| crystal | space group | system | method | remark | result |
|---|---|---|---|---|---|
| glassy InGaZnO<sub>4</sub> | - | O atom (bonded to 1 In and 2 Ga; to 2 Ga and 1 Zn without the defect; 2.51 Å from the defect) at an O vacancy (charge 0; the missing O was bonded to 1 In, 1 Ga and 1 Zn; nearest metals Zn at 1.7 Å, Ga at 1.7 Å, In at 2.5 Å, Ga at 2.6 Å and In at 2.9 Å) | HSE06 on r2SCAN geometries | such values missed their lab check; a learned potential made the glass; includes a lasting rearrangement of the glass | ¹⁷O quadrupole coupling C_Q (eQV_zz/h) 5.01 MHz |
| gas-phase ion-pair formation e⁻ + LaCl3(OMe2) → LaCl3⁻ + Me2O⁺ + e⁻ | - | - | B2GP-PLYP-D3(BJ)//ωB97X-D3(BJ) | not checked against measurements | minimum energy thermochemically required for the reaction at 0 K 9.66 eV |
| NH<sub>2</sub>/NH-terminated amorphous Si<sub>3</sub>N<sub>4</sub> (4.3 NH<sub>2</sub>/nm², 4.3 NH/nm²) | - | reaction Mo(cht)(CO)3 → Mo(cht)(CO)2* + CO (Mo(cht)(CO)3 = tricarbonyl(cycloheptatriene)molybdenum) at a full inhibitor layer of butanal (bound by butanal → C4H8O*; 0.9 per nm²), supercell area of 1.16 nm² | r2SCAN+rVV10 | an unconfirmed saddle; one patch of a glass that a learned potential made; the slab has a lower form | Bader net atomic charge of the reacting N at the saddle point -1.54 e; Bader net atomic charge of the reacting Mo at the saddle point 1.43 e; Bader net atomic charge of the reacting C at the saddle point 1.00 e |
| ZrSi2 | Cmcm | C on Si's site, the 4c Si site whose nearest neighbor is Si at 2.60 Å | DFT (PBEsol) | not checked against measurements | ΔE<sub>f</sub> relative to the most stable C site (Zr-rich limit set by E<sub>f</sub> = 0 for a native defect) 1.38 eV; ΔE<sub>f</sub> relative to the most stable C site (Si-rich limit set by E<sub>f</sub> = 0 for a native defect) 2.58 eV; relative formation energy of C (most stable site = 0) at chemical potentials midway between the two limits 1.38 eV |
| reaction Ti(C2H5)CpCl2* → TiCpCl2* + C2H5* on Al-terminated Al3Ti(110) | - | - | harmonic transition-state theory on RPBE//rev-vdW-DF2 | a bond is so stretched that an adsorbate may be little more than its pieces; the barrier may be far too high, as the path may not begin at the reactant's lowest pose | log10 of the forward rate coefficient in s⁻¹ at 200 °C 8.1; log10 of the forward rate coefficient in s⁻¹ at 300 °C 9.0; log10 of the forward rate coefficient in s⁻¹ at 400 °C 9.5 |
| the reaction Al(CH3)3* → Al(CH3)2* + CH3* on Al-terminated RuAl(100) precovered with 22.3 Ru per nm² | - | 1.07 nm² cell | RPBE//rev-vdW-DF2 | the program warned about an electronic state; the layer is metastable; no saddle was found on the path | maximum energy along the proposed reaction path, relative to the gas-phase reactant -1.96 eV; difference in the proposed energy profile's maximum, precovered minus clean surface, with the gas phase as energy zero -2.26 eV |
| CrB-type ScSi | Cmcm | - | RPBE | not checked against measurements | ρλ along the a axis at constant λ 41.8 ×10⁻¹⁶ Ω m²; resistivity–mean free path product for transport along b, constant-λ approximation 30.2 ×10⁻¹⁶ Ω m²; product of bulk resistivity and electron mean free path for current along c, with constant mean free path 7.11 ×10⁻¹⁶ Ω m²; orientation-averaged ρ₀λ figure of merit in the constant-mean-free-path approximation 15.2 ×10⁻¹⁶ Ω m² |
| the reaction HF* → F* + H* on Mo(110) precovered with 7.1 F per nm² | - | 1.12 nm² cell | r2SCAN+rVV10//rev-vdW-DF2 | the same calculation in rev-vdW-DF2 missed its lab check on clean surfaces' barriers | difference in gas-referenced transition-state energy between the covered and clean surfaces (covered − clean) 0.28 eV |